Sm2Ru5Ga9 (I4/mmm, tetragonal); r²SCAN; real part of the dielectric function at 633 nm: 5.8; imaginary permittivity ε″ at 633 nm: 19
Ti5CuZn4 (Pmma); r²SCAN; volume dependence of the magnetic moment, ∂ln m/∂ln V: 0.90; bulk modulus of elasticity: 116 GPa